Calculated properties

Pt$_4$HfSe$_9$Te (P3m1, #156), under biaxial strain of +2.4% in the (0001) plane; HSE06+D3(BJ); near-Fermi-level density of states (DOS, window half-width ≈ 0.4 eV): 0.170 states/eV per atom; energy difference ΔE with respect to the unstrained lattice: 14.05 meV/atom; average of the two in-plane principal stresses (tension taken as positive): 4.620 GPa
Mg3Sc2 (R-3m); DFT (LDA); near-Fermi-level density of states (DOS, window half-width ≈ 0.2 eV): 1.107 states/eV per atom